DFT results

With r²SCAN, we obtain for Nb₂CrCN₂ (P3̄m1) a mean atomic volume of 10.4 A^3/atom.

With r²SCAN, we obtain for TiGe₂ (I4/mmm) (in the unit cell of MoGe₂) a mean distance to the closest neighbouring atom of 2.690 Å and an average of the 10 shortest interatomic distances from the Ti site of 2.714 Å.

Calculations on ZrWS₄ (Cmm2) with rev-vdW-DF2 yield an enthalpy of formation of -1.13 eV atom⁻¹.

With MACE-MPA-0 (machine-learned potential), we obtain for Cu₃CrLa₂P₄ (P4̄m2) a modulus of rigidity (Hill average) of 33.71 GPa, a modulus of elasticity (Hill average) of 88.50 GPa, an elastic stiffness coefficient c11 of 109.7 GPa, an elastic stiffness coefficient c12 of 54.74 GPa, an elastic stiffness coefficient c13 of 63.51 GPa and an elastic stiffness coefficient c33 of 129.8 GPa.